DFT results

gas-phase reaction Ta(NMe2)5 → Ta(NMe2)4 + NMe2 by ωB97M-V//PBE0-D3(BJ) (remark: not checked against measurements) => ΔH_diss(298 K) of the bond 277.1 kJ mol⁻¹, Gibbs energy change on reaction at 298 K and 1 bar 209 kJ mol⁻¹, Gibbs energy change on reaction at 500 K and 1 bar 166 kJ mol⁻¹, Gibbs energy change on reaction at 700 K and 1 bar 124 kJ mol⁻¹
gas-phase reaction BBr3(C2H4) → BBr3 + C2H4 by ωB97M-V//PBE0-D3(BJ) (remark: this method missed its lab check; a ligand is only loosely held) => ΔH_diss(298 K) of the bond 6.6 kJ mol⁻¹, Gibbs energy change on reaction at 298 K and 1 bar -25 kJ mol⁻¹, Gibbs energy change on reaction at 500 K and 1 bar -51 kJ mol⁻¹, Gibbs energy change on reaction at 700 K and 1 bar -76 kJ mol⁻¹
gas-phase reaction BMe3(NHMe2) → BMe3 + HNMe2 by ωB97M-V//PBE0-D3(BJ) (remark: this method missed its lab check) => ΔH_diss(298 K) of the bond 76.8 kJ mol⁻¹, Gibbs energy change on reaction at 298 K and 1 bar 18 kJ mol⁻¹, Gibbs energy change on reaction at 500 K and 1 bar -20 kJ mol⁻¹, Gibbs energy change on reaction at 700 K and 1 bar -57 kJ mol⁻¹
gas-phase reaction GeH3(OEt) → GeH3 + OEt by ωB97M(2)//PBE0-D3(BJ) (remark: not checked against measurements) => ΔH_diss(298 K) of the bond 368.6 kJ mol⁻¹
the gas-phase reaction GeF(OH)3 → GeF(OH)2 + OH by CCSD(T)//PBE0-D3(BJ) (remark: not checked against measurements) => ΔH_diss(298 K) of the bond 446.4 kJ mol⁻¹
gas-phase reaction Zr(OMe)4(NH3) → Zr(OMe)4 + NH3 by CCSD(T)//PBE0-D3(BJ) (remark: not checked against measurements) => ΔH_diss(298 K) of the bond 53.6 kJ mol⁻¹
gas-phase reaction Hf(NiPr2)(OMe)3 → Hf(OMe)3 + NiPr2 by ωB97M-V//PBE0-D3(BJ) (remark: not checked against measurements) => ΔH_diss(298 K) of the bond 378.1 kJ mol⁻¹, Gibbs energy change on reaction at 298 K and 1 bar 310 kJ mol⁻¹, Gibbs energy change on reaction at 500 K and 1 bar 261 kJ mol⁻¹, Gibbs energy change on reaction at 700 K and 1 bar 213 kJ mol⁻¹
gas-phase reaction IrCp(CO)(N2) → IrCp(N2) + CO by CCSD(T)//PBE0-D3(BJ) (remark: not checked against measurements) => ΔH_diss(298 K) of the bond 267.9 kJ mol⁻¹
gas-phase reaction Se(nPr)2 → Se(nPr) + nPr by ωB97M(2)//PBE0-D3(BJ) => ΔH_diss(298 K) of the bond 275.0 kJ mol⁻¹
gas-phase reaction Mn(CO)5 → Mn(CO)4 + CO by r2SCAN-D4//PBE0-D3(BJ) (remark: this method missed its lab check; a ground state's spin is unsure) => ΔH_diss(298 K) of the bond 200.2 kJ mol⁻¹
gas-phase reaction Zn(iPrCp)2 → Zn(iPrCp) + iPrCp by ωB97M(2)//PBE0-D3(BJ) (remark: not checked against measurements) => ΔH_diss(298 K) of the bond 254.7 kJ mol⁻¹
gas-phase reaction SnCl3(SH) → SnCl3 + SH by ωB97M-V//PBE0-D3(BJ) (remark: not checked against measurements) => ΔH_diss(298 K) of the bond 280.8 kJ mol⁻¹, Gibbs energy change on reaction at 298 K and 1 bar 238 kJ mol⁻¹, Gibbs energy change on reaction at 500 K and 1 bar 208 kJ mol⁻¹, Gibbs energy change on reaction at 700 K and 1 bar 178 kJ mol⁻¹
the gas-phase reaction GeF(OH)3 → Ge(OH)3 + F by ωB97M(2)//PBE0-D3(BJ) => ΔH_diss(298 K) of the bond 536.5 kJ mol⁻¹
the gas-phase reaction BiH2 → BiH + H by r2SCAN-D4//PBE0-D3(BJ) (remark: not checked against measurements; spin-orbit coupling is treated only roughly) => ΔH_diss(298 K) of the bond 201.8 kJ mol⁻¹
gas-phase reaction B(NMe2)2(OH) → B(NMe2)2 + OH by ωB97M-V//PBE0-D3(BJ) (remark: not checked against measurements) => ΔH_diss(298 K) of the bond 594.8 kJ mol⁻¹, Gibbs energy change on reaction at 298 K and 1 bar 546 kJ mol⁻¹, Gibbs energy change on reaction at 500 K and 1 bar 513 kJ mol⁻¹, Gibbs energy change on reaction at 700 K and 1 bar 480 kJ mol⁻¹
gas-phase reaction Co(CF3)(CO)4 → Co(CO)4 + CF3 by ωB97M-V//PBE0-D3(BJ) => ΔH_diss(298 K) of the bond 213.1 kJ mol⁻¹, Gibbs energy change on reaction at 298 K and 1 bar 153 kJ mol⁻¹, Gibbs energy change on reaction at 500 K and 1 bar 111 kJ mol⁻¹, Gibbs energy change on reaction at 700 K and 1 bar 71 kJ mol⁻¹